DFT results

Crystal & Symmetry & System & Method & Calculated band gap [eV] & experiment \\
\hline
PbLi$_8$ & I4/mmm, #139 & - & hybrid DFT (HSE06) & 0.00 & - \\
Al$_5$PdY & P4/mmm, #123 & [100] axis strained uniaxially by -1% & DFT (r2SCAN) & 0.00 & - \\
C$_{26}$H$_{17}$F$_2$NO$_4$ & P-1, #2 & at p = 4 GPa & HISS & 3.81 & - \\
Al$_3$Cu$_2$NiZrSc$_2$ & Amm2, #38 & biaxial ε$_∥$ = +2.25%, (100) plane & hybrid DFT (HSE06) & 0.00 & - \\
SnSi$_5$ & C222, #21 & - & PBEsol0 & 1.42 & - \\
HfZrVS6 & R3 & - & HSE06+D3(BJ) & 0.00 & - \\
AgZr$_2$Hf & P4/mmm, #123 & biaxial ε$_∥$ = -2%, (110) plane & DFT (PBEsol) & 0.00 & - \\
C$_{14}$H$_{14}$N$_4$O$_6$ & P-1, #2 & at p = 6 GPa & TPSSh & 2.95 & - \\
C$_6$H$_{16}$ClIN$_2$Zn & C2/c, #15 & at p = 1 GPa & HSE06+D3(BJ) & 6.02 & - \\
Hf$_3$MgN$_4$ & Pm-3m, #221 & - & TM & 0.00 & - \\
C$_{10}$H$_{22}$MnN$_4$O$_{16}$P$_4$ & P-1, #2 & at p = 7.5 GPa & PBEsol+DMFT & 3.79 & - \\
Ni$_4$Pt$_3$ & R3, #146 & - & DFT (r2SCAN) & 0.00 & - \\
GaIn$_2$La$_3$ & P-3m1, #164 & - & DFT (LDA) & 0.00 & - \\
rutile RuO$_2$ & - & biaxial ε$_∥$ = +0.5%, (110) plane & MS-B86bl & 0.00 & unstrained RuO2 (rutile, P42/mnm): band gap 0 eV (metallic, no gap) \\
Mg$_4$HgSe$_2$Te$_3$ & R3m, #160 & uniaxially strained by +1.6% along [11-20], zero transverse strain & hybrid DFT (HSE06) & 1.49 & - \\
PtPd$_2$Co$_2$ & I4mm, #107 & lattice fixed to that of Co$_2$Pd$_2$Ni & hybrid DFT (HSE06) & 0.00 & - \\
cubic TiBaO$_3$ & Pm-3m, #221 & at p = 8 GPa & B3LYP & 3.65 & TiBaO3 (Pm-3m) at ambient pressure: band gap 3.41 eV (thermal gap from high-temperature equilibrium conductivity (above 600 C), conductivity minimum vs PO2) \\
Au$_2$PtSc$_3$ & P4/mmm, #123 & - & WC & 0.00 & - \\
Ni$_7$Fe$_3$ & C2/m, #12 & - & PBEsol+DMFT & 0.00 & - \\
SrPbW2O8 & I-4 & - & hybrid DFT (HSE06) & 4.91 & - \\
Hg2SiSe4 & I-42m & - & DD-RSH-CAM & 1.70 & - \\
AlGaMgSe$_2$TeS & P1, #1 & P1 site ordering, fraction of unlike pairs = 67% & hybrid DFT (HSE06) & 2.76 & - \\
Cu$_6$Ag$_6$RuCo$_3$ & Pm, #6 & [100] axis strained uniaxially by +0.5% & DFT (PBEsol) & 0.00 & - \\
GaYSe$_3$ & Pnma, #62 & - & hybrid DFT (HSE06) & 1.41 & - \\